Task: estimate the mBEEF result for Ga3AlAs3Sb (space group R3m) (remark: doubtful: the gap is so narrow that the bands may be inverted).
Answer: hole mass (harmonic mean over directions) 0.114 m_e